{"formula": "Ba3Sb2O8", "sg": "R-3m", "xc": "PBEsol", "lowest optical-branch frequency at the BZ center (negative for an imaginary mode) [cm^-1]": -62.14, "relative permittivity εr (electronic contribution, averaged over directions)": 3.862, "zero-frequency electronic refractive index (directional average)": 1.965, "optical anisotropy Δn (ne − no)": 0.056}
{"formula": "Mg4SSeTe2", "sg": "Cm, No. 8", "xc": "r2SCAN", "lowest optical-branch frequency at the BZ center (negative for an imaginary mode) [cm^-1]": 51.94}
{"formula": "Au3BaGe", "sg": "I4mm, No. 107", "xc": "optB86b-vdW", "remark": "doubtful: it includes the strain energy of another functional's geometry", "E_f [eV per atom]": -0.54}
{"formula": "Al3CoY3Si2", "sg": "P-62m, No. 189", "xc": "SevenNet-0 (machine-learned potential)", "remark": "without LO-TO splitting", "maximum zone-center phonon frequency (no LO-TO splitting) [cm^-1]": 275}
{"formula": "GaCuNiSr", "sg": "R3m, No. 160", "xc": "PBEsol", "Debye temperature derived from elastic moduli [K]": 279.4}
{"formula": "HfCuSn", "sg": "P63mc", "case": "-2% uniaxial strain along [1-100]", "xc": "HSE06", "mean atomic volume [Å³ per atom]": 18.3}
{"formula": "HHgOF", "sg": "Pnma, No. 62", "xc": "vdW-DF-cx", "hole eff. mass (directional harmonic avg.) [m_0]": 1.445}
{"formula": "BeCaGe", "sg": "F-43m, No. 216", "xc": "PET-OMat-S (machine-learned potential)", "E_f [eV per atom]": -0.06}
{"formula": "Ta2ZrN", "sg": "P4/nmm, No. 129", "xc": "LAK", "remark": "doubtful: it includes the strain energy of another functional's geometry", "E_f [eV per atom]": -0.89}
{"formula": "RuSi", "sg": "Cmcm", "xc": "PBEsol", "density of states within about 0.2 eV of the Fermi energy [states/eV per atom]": 0.798, "average vF [10⁵ m/s]": 4.152, "direction-averaged ωp [eV]": 6.086, "mean ρ0 × λ over crystal directions [10⁻¹⁶ Ω m²]": 7.774}
{"formula": "As5P3", "sg": "P3m1", "xc": "LDA", "remark": "doubtful: it includes the strain energy of another functional's geometry", "mixing enthalpy (reference states: P and As, both in space group P-3m1) [meV atom⁻¹]": 30.32}
{"formula": "Al3Ru2", "sg": "P-3m1, No. 164", "xc": "HSE06", "density of states within about 0.2 eV of the Fermi energy [states/eV per atom]": 0.233}
{"formula": "TlCu2BSe4", "sg": "I-4, No. 82", "xc": "PET-OMAD-S (machine-learned potential)", "bulk modulus [GPa]": 70}
{"formula": "SnSi6C", "sg": "P-42m, No. 111", "xc": "MACE-MPA-0 (machine-learned potential)", "lowest optical-branch frequency at the BZ center (negative for an imaginary mode) [cm^-1]": 95.73}
{"formula": "MgNa2SiTe4", "sg": "I-42m, No. 121", "case": "using the Na2MgSiSe4 cell parameters", "xc": "vdW-DF2", "remark": "without LO-TO splitting", "maximum zone-center phonon frequency (no LO-TO splitting) [cm^-1]": 360}
{"formula": "InAg5Sb", "sg": "P4/mmm, No. 123", "xc": "BEEF-vdW", "calculated E_gap [eV]": 0.00}
{"formula": "Cu5Co", "sg": "P4/mmm, No. 123", "case": "uniaxial strain ε = +0.75% along [001]", "xc": "r2SCAN", "density of states within about 0.2 eV of the Fermi energy [states/eV per atom]": 0.391, "spin polarization near the Fermi level [%]": -32.38, "largest atomic spin magnetic moment [Bohr magnetons]": 1.950, "elastic strain energy [meV atom⁻¹]": 0.237, "σ_uniaxial (tensile > 0) [GPa]": 0.916}
{"formula": "In5P2Sb3", "sg": "Imm2, No. 44", "xc": "PBEsol", "E_f [eV per atom]": -0.10}
{"formula": "AlGa3AsSb3", "sg": "P3m1, No. 156", "xc": "LDA", "elastic stiffness constant C33 [GPa]": 129.8, "elastic stiffness constant C44 [GPa]": 27.91, "Poisson's ratio νH in the Hill approximation": 0.258, "theoretical Vickers hardness (Hv, empirical model) [GPa]": 5.127, "longitudinal wave velocity of the polycrystalline aggregate [km s⁻¹]": 4.436, "shear sound speed (polycrystalline) [km s⁻¹]": 2.534}
{"formula": "Al4Si4Te3S", "sg": "Pm, No. 6", "xc": "rVV10", "bulk modulus [GPa]": 34}
{"formula": "CdK2Br2Cl2", "sg": "C2/m, No. 12", "xc": "LDA", "remark": "doubtful: the cell and its end members may not have kept one structure", "enthalpy of mixing ΔH_mix from the C2/m end members K2CdBr4 and K2CdCl4 [meV atom⁻¹]": 8.745}
{"formula": "PdSrH6", "sg": "R-3m, No. 166", "case": "uniaxial strain ε = -1.5% along [0001]", "xc": "r2SCAN", "mean strain normal to the load axis [%]": 0.328}
{"formula": "NbTaBa2O6", "sg": "Fm-3m, No. 225", "xc": "LDA", "calculated E_gap [eV]": 0.00}
{"formula": "tetradymite-type Hf2PTe2", "sg": "R-3m", "xc": "BEEF-vdW", "lowest optical-branch frequency at the BZ center (negative for an imaginary mode) [cm^-1]": 65.21}
{"formula": "Al2Ga3P2As3", "sg": "R3m, No. 160", "xc": "PBEsol", "mean atomic volume [Å³ per atom]": 21.7}
{"formula": "Hf2ZrSSe5", "sg": "P3m1, No. 156", "xc": "r2SCAN+rVV10", "CBM effective mass [m_0]": 0.61}
{"formula": "GeSn", "sg": "Pmma, No. 51", "xc": "MS0", "calculated E_gap [eV]": 0.00}
{"formula": "CuSrSeF", "sg": "P4/nmm, No. 129", "case": "using the SrCuSF cell parameters", "xc": "PET-OMAD-S (machine-learned potential)", "remark": "without LO-TO splitting", "maximum zone-center phonon frequency (no LO-TO splitting) [cm^-1]": 335}
{"formula": "AgLuZn", "sg": "P-62m", "xc": "HISS", "calculated E_gap [eV]": 0.00}
{"formula": "inverse Heusler SnRuMn2", "sg": "F-43m, No. 216", "case": "-1.5% biaxial (111) strain at constant perpendicular cell length", "xc": "PBEsol", "remark": "doubtful; without LO-TO splitting", "maximum zone-center phonon frequency (no LO-TO splitting) [cm^-1]": 262}
{"formula": "Zr4Te4SSe3", "sg": "Cm, No. 8", "xc": "TM", "remark": "doubtful: it includes the strain energy of another functional's geometry", "E_f [eV per atom]": -1.18}
{"formula": "BaPtSO6", "sg": "P312", "xc": "PET-OMat-S (machine-learned potential)", "mean atomic volume [Å³ per atom]": 14.0}